Calculated properties

Crystal & Symmetry & System & Functional & Result \\
\hline
NaMgBeF5 & C2/c & - & a learned potential, harmonic, on a structure that the potential relaxed and DFT didn't & frequency of the softest zone-centre optic mode with a machine-learning interatomic potential (negative when imaginary) -15 cm^-1; ML-potential frequency of the top Gamma-point phonon excluding the LO shift 861 cm^-1; lowest phonon frequency at cell-doubling wavevectors from a machine-learning potential (negative if imaginary) -34 cm^-1; frequency of the most unstable phonon mode with a machine-learned interatomic potential (negative, or 0 if all modes are stable) -34 cm^-1; maximum phonon frequency (machine-learning potential) 928 cm^-1 \\
CsNbO2F2 & Pc & - & a learned potential, harmonic, on a structure that the potential relaxed and DFT didn't & frequency of the softest zone-centre optic mode with a machine-learning interatomic potential (negative when imaginary) 53 cm^-1; ML-potential frequency of the top Gamma-point phonon excluding the LO shift 921 cm^-1; lowest phonon frequency at cell-doubling wavevectors from a machine-learning potential (negative if imaginary) -22 cm^-1; frequency of the most unstable phonon mode with a machine-learned interatomic potential (negative, or 0 if all modes are stable) -22 cm^-1; maximum phonon frequency (machine-learning potential) 973 cm^-1 \\
monoclinic Na$_4$CaFe$_3$P$_4$O$_{16}$ & Pm & - & a learned potential, harmonic, on a structure that the potential relaxed and DFT didn't & frequency of the softest zone-centre optic mode with a machine-learning interatomic potential (negative when imaginary) 43 cm^-1; ML-potential frequency of the top Gamma-point phonon excluding the LO shift 1218 cm^-1; lowest phonon frequency at cell-doubling wavevectors from a machine-learning potential (negative if imaginary) 32 cm^-1; frequency of the most unstable phonon mode with a machine-learned interatomic potential (negative, or 0 if all modes are stable) 0 cm^-1; maximum phonon frequency (machine-learning potential) 1233 cm^-1; mean phonon frequency ⟨ω⟩ (MLIP) 439 cm^-1 \\
Cu2TiO3 & Pmmn & - & a learned potential, harmonic, on a structure that the potential relaxed and DFT didn't & frequency of the softest zone-centre optic mode with a machine-learning interatomic potential (negative when imaginary) 49 cm^-1; ML-potential frequency of the top Gamma-point phonon excluding the LO shift 885 cm^-1; lowest phonon frequency at cell-doubling wavevectors from a machine-learning potential (negative if imaginary) 37 cm^-1; frequency of the most unstable phonon mode with a machine-learned interatomic potential (negative, or 0 if all modes are stable) 0 cm^-1; maximum phonon frequency (machine-learning potential) 885 cm^-1; mean phonon frequency ⟨ω⟩ (MLIP) 319 cm^-1 \\
tetragonal Li$_5$Mg$_2$Nb$_5$Au$_6$Sn$_2$ & P4/mmm & - & a learned potential, harmonic, on a structure that the potential relaxed and DFT didn't & frequency of the softest zone-centre optic mode with a machine-learning interatomic potential (negative when imaginary) 21 cm^-1; ML-potential frequency of the top Gamma-point phonon excluding the LO shift 426 cm^-1; lowest phonon frequency at cell-doubling wavevectors from a machine-learning potential (negative if imaginary) -28 cm^-1; frequency of the most unstable phonon mode with a machine-learned interatomic potential (negative, or 0 if all modes are stable) -28 cm^-1; maximum phonon frequency (machine-learning potential) 428 cm^-1 \\
trigonal Ba$_6$RhPdBi & P312 & - & a learned potential, harmonic, on a structure that the potential relaxed and DFT didn't & frequency of the softest zone-centre optic mode with a machine-learning interatomic potential (negative when imaginary) 15 cm^-1; ML-potential frequency of the top Gamma-point phonon excluding the LO shift 103 cm^-1; lowest phonon frequency at cell-doubling wavevectors from a machine-learning potential (negative if imaginary) -15 cm^-1; frequency of the most unstable phonon mode with a machine-learned interatomic potential (negative, or 0 if all modes are stable) -15 cm^-1; maximum phonon frequency (machine-learning potential) 106 cm^-1 \\
tetragonal Zr$_2$Ti$_2$Nb$_5$Pb & P4/mmm & - & a learned potential, harmonic, on a structure that the potential relaxed and DFT didn't & frequency of the softest zone-centre optic mode with a machine-learning interatomic potential (negative when imaginary) 41 cm^-1; ML-potential frequency of the top Gamma-point phonon excluding the LO shift 243 cm^-1; lowest phonon frequency at cell-doubling wavevectors from a machine-learning potential (negative if imaginary) -49 cm^-1; frequency of the most unstable phonon mode with a machine-learned interatomic potential (negative, or 0 if all modes are stable) -54 cm^-1; maximum phonon frequency (machine-learning potential) 243 cm^-1 \\
monoclinic Y$_5$Ga$_2$Pb$_{13}$ & Pm & element: Y & a learned potential, harmonic, on a structure that the potential relaxed and DFT didn't & frequency of the softest zone-centre optic mode with a machine-learning interatomic potential (negative when imaginary) 31 cm^-1; ML-potential frequency of the top Gamma-point phonon excluding the LO shift 148 cm^-1; lowest phonon frequency at cell-doubling wavevectors from a machine-learning potential (negative if imaginary) 15 cm^-1; frequency of the most unstable phonon mode with a machine-learned interatomic potential (negative, or 0 if all modes are stable) 0 cm^-1; maximum phonon frequency (machine-learning potential) 148 cm^-1; mean phonon frequency ⟨ω⟩ (MLIP) 77 cm^-1 \\